DFT-PBEsol run on BaZnO2 (barium zincate) (No. 152), (10-10)-oriented surface, d_slab = 11.9 Å finished: nearest-neighbor distance averaged over all atoms = 2.075 Å, z_max − z_min of the slab's atomic positions = 11.09 Å, minimum interatomic distance = 1.840 Å
DFT-PBE run on Al2Ga (001) (No. 12), d_slab = 9.4 Å finished: nearest-neighbor distance averaged over all atoms = 2.843 Å, z_max − z_min of the slab's atomic positions = 7.236 Å, minimum interatomic distance = 2.794 Å